We ran r2SCAN+rVV10 on monoclinic ZrTeSe (C2/m) and found that its abs. cross section per particle volume (small sphere in water, 400–700 nm) is 18 μm²/μm³ and its abs. cross section per particle volume (small sphere in water, 700–1350 nm) is 3.0 μm²/μm³.
We ran r²SCAN on PdSe (P42/mmc) and found that its abs. cross section per particle volume (small sphere in water, 400–700 nm) is 15 μm²/μm³ and its abs. cross section per particle volume (small sphere in water, 700–1350 nm) is 2.0 μm²/μm³.
When tetragonal Mo-Zn compound Mo4Zn5 (I4/mmm) is calculated with r²SCAN, the abs. cross section per particle volume (small sphere in water, 400–700 nm) is 9.6 μm²/μm³ and the abs. cross section per particle volume (small sphere in water, 700–1350 nm) is 3.5 μm²/μm³.
When tetragonal Pd-Cu-Au compound PdCu12Au3 (P4/mmm) is calculated with r²SCAN, the abs. cross section per particle volume (small sphere in water, 400–700 nm) is 25 μm²/μm³ and the abs. cross section per particle volume (small sphere in water, 700–1350 nm) is 2.5 μm²/μm³.